DFT results

Formula & Symmetry & Case & Theory & Remark & Result \\
\hline
ZnTe & F-43m & P on Te's site next to interstitial H, charge 0, C3v symmetry, atom: the defect's H, with 1 P as neighbours & r2SCAN & the defect has a further local mode, which wasn't calculated & Einstein frequency along the stiffest axis (all other atoms fixed) 2197 cm⁻¹; middle principal Einstein frequency of the atom with the rest of the lattice held fixed 508 cm⁻¹; single-atom vibrational frequency in the softest direction with all other atoms frozen 508 cm⁻¹ \\
4H-SiC & P63mc & B on C's site next to interstitial F, 4H polytype, charge +2, Cs symmetry, atom: the defect's F, with 1 B and 2 Si as neighbours & r2SCAN & - & Einstein frequency along the stiffest axis (all other atoms fixed) 652 cm⁻¹; middle principal Einstein frequency of the atom with the rest of the lattice held fixed 319 cm⁻¹; single-atom vibrational frequency in the softest direction with all other atoms frozen 263 cm⁻¹ \\
C & Fd-3m & Be on C's site next to O on C's site, charge -1, Cs symmetry, atom: the defect's Be, with 1 O and 3 C as neighbours & r2SCAN & - & Einstein frequency along the stiffest axis (all other atoms fixed) 1002 cm⁻¹; middle principal Einstein frequency of the atom with the rest of the lattice held fixed 983 cm⁻¹; single-atom vibrational frequency in the softest direction with all other atoms frozen 812 cm⁻¹ \\
θ-Al$_2$O$_3$ & No. 12 & H interstitial, charge +1, Cs symmetry, atom: the defect's H, with 1 O as neighbours & r2SCAN & - & Einstein frequency along the stiffest axis (all other atoms fixed) 3494 cm⁻¹; middle principal Einstein frequency of the atom with the rest of the lattice held fixed 1027 cm⁻¹; single-atom vibrational frequency in the softest direction with all other atoms frozen 558 cm⁻¹ \\
wurtzite AlN & P63mc & Si on Al's site next to interstitial N, charge +1, Cs symmetry, atom: the defect's Si, with 4 N as neighbours & r2SCAN & - & Einstein frequency along the stiffest axis (all other atoms fixed) 641 cm⁻¹; middle principal Einstein frequency of the atom with the rest of the lattice held fixed 576 cm⁻¹; single-atom vibrational frequency in the softest direction with all other atoms frozen 546 cm⁻¹ \\
c-BN & - & pair made of a B vacancy defect and a Si-for-B substitution, charge +1, Cs symmetry, atom: the defect's Si, with 4 N as neighbours & PBEsol at r2SCAN's lattice & the ground state's spin is unsure & Einstein frequency along the stiffest axis (all other atoms fixed) 696 cm⁻¹ \\
bixbyite O$_3$Sc$_2$ & - & pair made of a Zr-for-Sc substitution and an Al-for-Sc substitution, charge -1, C1 symmetry, atom: the defect's Al, with 6 O as neighbours & r2SCAN & - & Einstein frequency along the stiffest axis (all other atoms fixed) 439 cm⁻¹; middle principal Einstein frequency of the atom with the rest of the lattice held fixed 368 cm⁻¹; single-atom vibrational frequency in the softest direction with all other atoms frozen 330 cm⁻¹; Einstein wavenumber ν̃_E in the stiffest direction with the remaining atoms held fixed (supercell of 80 sites, one k-point) 435 cm⁻¹ \\
wurtzite GaN & No. 186 & pair made of a Mn-for-Ga substitution and a F-for-N substitution, charge +2, Cs symmetry, atom: the defect's F, with 3 Ga and 1 Mn as neighbours & PBEsol at r2SCAN's lattice & - & Einstein frequency along the stiffest axis (all other atoms fixed) 234 cm⁻¹ \\
ferroelectric orthorhombic HfO$_2$ & - & pair made of the H interstitial and a Ta-for-Hf substitution, charge -1, C1 symmetry, atom: the defect's H, with 1 Ta, 2 Hf and 3 O as neighbours & r2SCAN & - & Einstein frequency along the stiffest axis (all other atoms fixed) 1684 cm⁻¹; middle principal Einstein frequency of the atom with the rest of the lattice held fixed 1453 cm⁻¹; single-atom vibrational frequency in the softest direction with all other atoms frozen 976 cm⁻¹ \\
cubic O$_3$Y$_2$ & No. 206 & pair made of a Si-for-Y substitution and a Si-for-Y substitution, charge +2, C1 symmetry, atom: one of the defect's two Si, with 4 O as neighbours & r2SCAN & - & Einstein frequency along the stiffest axis (all other atoms fixed) 603 cm⁻¹; middle principal Einstein frequency of the atom with the rest of the lattice held fixed 595 cm⁻¹; single-atom vibrational frequency in the softest direction with all other atoms frozen 557 cm⁻¹ \\
HfSiO4 & I41/amd & F on O's site next to a vacancy of O, charge -1, Cs symmetry, atom: the defect's F, with 2 Hf, 1 O and 1 Si as neighbours & PBEsol at r2SCAN's lattice & - & Einstein frequency along the stiffest axis (all other atoms fixed) 428 cm⁻¹ \\
c-Si & - & pair made of substitutional Se and substitutional S, charge +1, C3v symmetry, atom: the defect's S, with 3 Si as neighbours & r2SCAN & - & Einstein frequency along the stiffest axis (all other atoms fixed) 288 cm⁻¹; middle principal Einstein frequency of the atom with the rest of the lattice held fixed 287 cm⁻¹; single-atom vibrational frequency in the softest direction with all other atoms frozen 186 cm⁻¹; Einstein wavenumber ν̃_E in the stiffest direction with the remaining atoms held fixed (supercell of 64 sites, one k-point) 296 cm⁻¹ \\
HfO$_4$Zr & No. 7 & pair made of a Si-for-Hf substitution and a N-for-O substitution, polar orthorhombic phase, Hf and Zr in alternate (001) planes, charge +3, at a 3-fold site of O, C1 symmetry, atom: the defect's Si, with 4 O and 1 N as neighbours & r2SCAN & - & Einstein frequency along the stiffest axis (all other atoms fixed) 631 cm⁻¹; middle principal Einstein frequency of the atom with the rest of the lattice held fixed 550 cm⁻¹; single-atom vibrational frequency in the softest direction with all other atoms frozen 467 cm⁻¹ \\
monoclinic Ga$_2$O$_3$ & - & pair made of an O interstitial and a Hf-for-Ga substitution, charge +1, at a 6-fold site of Ga and a 3-fold site of O, C1 symmetry, atom: the defect's O, with 1 O, 1 Ga and 1 Hf as neighbours & HSE06 at r2SCAN's lattice & - & Einstein frequency along the stiffest axis (all other atoms fixed) 660 cm⁻¹ \\